First-principles data

The reaction Zr* + 4 F* + 3 Si(CH3)3(OCH3)(g) → ZrF(OCH3)3(g) + 3 SiF(CH3)3(g) at the added Zr atom (originally bonded to 6 F) on β-ZrF4(100) carrying one extra ZrF4 formula unit (1.54 nm² slab cell) was studied in HSE06-D3(BJ)//r2SCAN+rVV10 (remark: r2SCAN+rVV10 missed its lab check on which materials etch), where its overall ΔE per removed atom equals 1.31 eV.

Within HSE06-D3(BJ)//r2SCAN+rVV10, the reaction O-ZnMe* + H2O → O-Zn(OH)* + CH4 (co-reactant's ligand exchange; following O-H* + ZnMe2 → O-ZnMe* + CH4; the grafted Zn is bonded to two O of the surface) on amorphous InGaZnO4 with 6.9 OH per nm² (1.16 nm² cell) (remark: one patch of a glass that a learned potential made) is found to have a computed E_LUMO − E_HOMO of the thin slab before the step (surface states counted) of 2.97 eV, an energy of the slab's highest occupied state with respect to vacuum prior to reaction of -6.87 eV, a vacuum-aligned lowest empty level of the slab before the surface reaction of -3.91 eV, a computed energy gap of the thin slab including surface states at the reaction's saddle point of 2.99 eV, a computed energy gap of the reacted thin slab including surface states once any gaseous product has left of 2.96 eV and a vacuum-referenced highest occupied level of the reacted slab once any volatile product has desorbed of -6.04 eV.

Within DD-PBE0 on HSE06 geometries, the Mg-F pair (Mg(Ga)–F(i)) in wurtzite GaN (P63mc) (charge -1, spin 1/2, about Cs symmetry, nucleus: Ga with 4 N at 1.95 to 1.96 Å, 2.7 Å from the atom with the most spin) (remark: the isotropic part lacks core polarization) is found to have an A_iso(⁶⁹Ga) of -22.1 MHz and a b(⁶⁹Ga) (axial hf term, A∥ = a + 2b) of 0.72 MHz.

Within ωB97M-V/SMD//B3LYP-D4, the third TS in breaking the Si-Si bond of the silicon model cluster SiF3-SiH3 with NH2O⁻ ions in water (3 further explicit waters, etchant at 1 mol/L, associative path; at this point: Si-N breaks) is found to have a Wiberg index of the scissile Si–Si bond to the leaving group of 0.87, an IAO charge on the central Si atom of 1.64 e and a leaving-silicon IAO charge of 0.26 e.

An unsupported (001) film with a thickness of 1.14 nm, made of TaP (I41md) (8-atomic-layer asymmetric slab, ordered N adsorption on the Ta-terminated top side at 9 × 10¹⁴ atoms/cm², 300 K, conduction along the low-conductance in-plane <100> axis) was studied in PBEsol + non-self-consistent spin-orbit coupling on rescaled r2SCAN geometries (remark: not checked against measurements), where its ballistic conductance per unit width at E − E_F = -0.2 eV equals 7.01 G₀/nm, its ballistic conductance per unit width at E − E_F = -0.1 eV equals 6.46 G₀/nm, its ballistic conductance per unit width at E − E_F = +0.1 eV equals 3.80 G₀/nm and its ballistic conductance per unit width at E − E_F = +0.2 eV equals 3.08 G₀/nm.

The reaction Al-N-H* + AlCl3 → Al-N-AlCl2* + HCl (next cycle's ligand exchange; following N-H* + AlMe3 → N-AlMe2* + CH4 and then N-AlMe2* + NH3 → N-AlMe(NH2)* + CH4 and then N-AlMe(NH2)* + NH3 → N-Al(NH2)2* + CH4; the grafted Al is bonded to one N and two NH2 of the surface) on NH2/NH-terminated β-Si3N4(0001) (6.0 and 6.0 nm⁻², respectively) (A_cell = 1.50 nm²) was studied in RPBE//r2SCAN+rVV10 (remark: not checked against measurements), where its E_ads before reaction (negative = bound) equals -1.87 eV, its E(separated products) − E(separated reactants) equals -0.51 eV, its pre-desorption reaction energy E_rxn (vs. separated reactants) equals -0.92 eV and its energy required to desorb the gaseous product equals 0.40 eV.

The reaction O-H* + Si3H8 → O-SiH2(SiH3)* + SiH4 (first ligand exchange) on α-cristobalite SiO2(101) with 4.9 single silanols per nm² (1.63 nm² cell) was studied in HSE06-D3(BJ)//r2SCAN+rVV10 (remark: r2SCAN+rVV10 missed its lab check on barriers), where its ΔE‡ relative to the adsorbed reactants equals 1.79 eV, its E_TS relative to the separated reactants equals 1.19 eV, its backward activation energy from the adsorbed product complex equals 2.43 eV and its overall energy barrier including desorption (largest rise from any state to a subsequent one) equals 1.79 eV.

C on Si's site near the interface of SiO2 on the polar faces of 4H-SiC (model 3) (0.8 Å into the 4H-SiC from interface 1, the Si face, (0001), of 4H-SiC against SiO2, at a site bonded to 3 C + 1 O) was studied in HISS (remark: one site in one model; a metastable level in HSE06; its rebonding leaves an atom further out short of a bond; the same calculation in HSE06 missed its lab check), where its Fermi level above the 4H-SiC VBM at which charge states +2 and +1 have equal formation energy equals 0.56 eV.

A K interstitial defect (K(i)) in sphalerite (ZnS) was studied in DFT (r2SCAN) (remark: a lower state may be missing), where its number of unpaired spins in charge state +1 equals 0.0 and its number of unpaired spins in charge state 0 equals 1.

Within DD-RSH-CAM, a Co-for-In substitution (Co(In)) in InAl3As4 (P-43m) (ordered alloy) (remark: not converged with the cell's size; less sure for a partly filled d or f shell; this method missed its lab check) is found to have a (0/-) thermodynamic transition level above the valence band edge of 0.08 eV and a (0/-) thermodynamic transition level below the conduction band edge of 2.18 eV.

A Cl atom (bonded to 2 Hf of the surface) of the adsorbed product of the step SiCl4 → SiCl3* + Cl* on clean m-HfO2(-111) (surface coverage 0.76 nm⁻²) was studied in HSE06 ΔSCF on r2SCAN+rVV10 geometries (remark: not checked against measurements; the product may have lower forms), where its E_B(Cl 2p3/2) − E_B(Cl 2p3/2, Cl bonded to Si in SiCl4 gas) equals -3.32 eV.

Within hybrid DFT (HSE06), V_O–F complex near the a-ZrO2/a-Al2O3 interface (within non-crystalline Al2O3, 0.9 Å from interface no. 1) (remark: one site in one model; includes a wider rearrangement of the stack; not checked against measurements) is found to have a F dissociation energy to interstitial F 5.5 Å into a-Al2O3, E_F at the CBM of a-ZrO2 of 0.35 eV.

An N atom (bonded to 4 Ga at 1.86 to 2.01 Å; 3.2 Å from the defect's centre; 3.5 Å into the GaN from the interface at the N face (000-1) of GaN) at an N vacancy (charge +3; 3.6 Å into the GaN from the interface at the N face (000-1) of GaN) in a stack of epitaxial Al0.25Ga0.75N constrained to the in-plane lattice of its GaN(0001) substrate was studied in hybrid DFT (HSE06) (remark: one small model of the interface; the alloy is an ordered stand-in), where its ground-state N partial charge from intrinsic atomic orbitals equals -0.84 e.

the aqueous oxidation of the Si-B bond of Si(OH)3-BH3⁻ (a cluster model of boron-doped silicon) by H2O2 (3 additional explicit waters, etchant concentration 1 mol L⁻¹, via a stepwise oxidation mechanism, not the lowest route located) was studied in DLPNO-CCSD(T)/CBS//B3LYP-D4 plus ωB97M-V/SMD solvation (remark: this method missed its lab check), where its effective activation Gibbs energy at 25 °C (maximum rise above the lowest preceding minimum, reactants included) equals 142.3 kJ/mol.

The band of the bend of OH bonded to two Zr (the highest in wavenumber of 3 such; 2 modes per cell) at the reacting site before the step O-H* + HfCl4 → O-HfCl3* + HCl on hydroxylated monoclinic ZrO2(001) slab carrying 7.5 bridging OH groups per square nanometer (1.1 nm² per periodic cell) was studied in DFT (PBEsol) (remark: such values missed their lab check in r2SCAN+rVV10), where its harmonic vibrational frequency (intensity-weighted average) equals 1043 1/cm.

O trapped at a vacancy of V in VC (Fm-3m) (O next to 5 V, host C displaced off the lattice sites, including the vacancy's formation, O taken from H2O with release of H2, removed V referred to the pure element) was studied in RPBE on rescaled r2SCAN geometries (remark: not checked against measurements; run without spin, though r2SCAN would give the crystal moments), where its E_sol (no ZPE) equals 3.39 eV and its solution energy including r2SCAN zero-point energy equals 3.17 eV.